Simulation summary

r2SCAN+rVV10 predicts that an F atom (no bond to the surface; accepting an H bond from O) of reacted NF3 (split into FNO (with O from the slab, with no bond to the surface), F (on Ga and Zn) and F (on Ga)) on amorphous InGaZnO4 with 6.9 OH groups/nm² (θ = 0.86 nm⁻²) (remark: one small patch, and a learned potential made the glass; the surface is metastable, as it has a lower form; other products may be lower) has an accepted H-bond length (H···acceptor, O donor) of 1.63 Å and a height relative to the topmost heavy atom of the surface before adsorption of 2.0 Å.